Task: estimate the r²SCAN+rVV10 result for HoAsO4 (I41/amd, #141).
Answer: mean atomic volume 12.8 Å³ per atom